formula  space group  system  method  remark  result
ZrTiGe(001) surface  I4/mmm, #139  t$_{film}$ = 14.8 Å  GGA-PBEsol  -  work function 3.3 eV
TiVO4  P21/m  (010) surface, 5.5 Å film  GGA-PBEsol  -  conduction band minimum below the vacuum level 4.8 eV
MgAg$_{2}$TiS$_{4}$  I-4, #82  Br-for-S substitution, on 1 of 16 sublattice sites  HSE06  -  lattice parameter a 5.788 Å; cell parameter along the c axis 11.16 Å; average distance from the dopant site to its 4 nearest neighbors 2.835 Å; relative variation of the volume per atom 1.930 %
CrTi$_{2}$ZrN$_{4}$  R3m, #160  -  r²SCAN  -  second-order elastic constant C$_{13}$ 173.2 GPa; second-order elastic constant C$_{33}$ 451.1 GPa; second-order elastic constant C$_{44}$ 198.3 GPa; maximum local spin moment 2.398 μB; Poisson's ratio (Voigt–Reuss–Hill average) 0.230; polycrystalline longitudinal elastic wave velocity v$_{l}$ 9.096 km/s
gillardite (H$_{6}$Cu$_{3}$NiO$_{6}$Cl$_{2}$)  -  -  LDA  -  maximum local spin moment 1.335 μB
CuHg$_{2}$GaTe$_{4}$  I-42m, #121  Pb-for-Cu substitution, on 1 of 4 sublattice sites  rev-vdW-DF2  doubtful: it includes the strain energy of another functional's geometry  substitutional energy 0.8 eV
AgInBi(100) surface  Immm, #71  t$_{film}$ = 8.3 Å  MS1  -  work function 4.1 eV
CaSn2Sb  P4/mmm  neutral Sb-on-Sn antisite, 32-atom cell  LDA  -  electronic density of states near the Fermi level (within about 0.4 eV) 0.504 states/eV per atom